Simulation summary

When Cu15AgGa4 in P4/mmm is calculated with r²SCAN, the formation energy is -0.06 eV/atom.

When the (132) barium zincate surface in #63 is calculated with r²SCAN, the surface energy is 0.80 J/m2.

We ran r2SCAN+U+rVV10 on orthorhombic calcium titanium oxide in #62 and found that its magnetic moment is 0.00 μB/atom.

When CuSbSe in Pnma is calculated with r²SCAN, the density is 5.90 g/cm³, the energy above competing phases is 0 meV/atom and the cohesive energy is 3.16 eV/atom.

When Sr₂La₂O₅ in #64 is calculated with HSE06, the volume is 15.9 Å³/atom.

When BiSb3S6 in P21/m is calculated with r²SCAN, the electronic permittivity by r2SCAN is 11.59.

We ran r²SCAN on Mn₅B₃ in #140 and found that its density is 7.00 g/cm³, its energy above competing phases is 42 meV/atom, its cohesive energy is 4.65 eV/atom and its states at Fermi level is 0.39 per eV per atom.

We ran r²SCAN on the (114) AgCu₇In₈Te₁₆ surface in #82 and found that its surface energy is 0.37 J/m2.